Simulation summary

rhombohedral Cu3YTe3 (space group R-3, #148)
functional: HSE06 hybrid DFT
optical birefringence at a wavelength of 193 nm based on the HSE06 electronic structure: 0.062
HSE06 refractive index at 193 nm: 1.80

NaCa3RuO6 (space group R-3c)
functional: HSE06 hybrid DFT
optical birefringence at a wavelength of 193 nm based on the HSE06 electronic structure: 0.092
HSE06 refractive index at 193 nm: 2.34

tetragonal PdTl2F5 (space group P4/mmm, #123)
functional: HSE06 hybrid DFT
optical birefringence at a wavelength of 193 nm based on the HSE06 electronic structure: 0.630
HSE06 refractive index at 193 nm: 2.62

ZnMo2O7 (space group P21)
functional: HSE06 hybrid DFT
optical birefringence at a wavelength of 193 nm based on the HSE06 electronic structure: 0.462
HSE06 refractive index at 193 nm: 2.16